DFT results

MS-PBEl run on YHfCo4 in F-43m, No. 216, neutral Co vacancy (VCo), 24-atom cell, from the pure elements (remark: doubtful: it includes the strain energy of another functional's geometry) finished: formation energy = 2.48 eV
HSE06 hybrid DFT run on Ag2CuAl9 in P-3, No. 147, neutral Ag self-interstitial (Ag_i), 36-atom cell, from the pure elements (remark: doubtful: it includes the strain energy of another functional's geometry) finished: formation energy = 1.15 eV
PET-MAD-S 1.6 (machine-learned potential) run on Chevrel-phase YMo6S8, neutral Y self-interstitial (Y_i), 30-atom cell, from the pure elements finished: formation energy = -1.16 eV
SevenNet-0 (machine-learned potential) run on Sr3TaGa2O9 in P-3m1, neutral Ga vacancy, 30-atom cell, from the pure elements finished: formation energy = 8.69 eV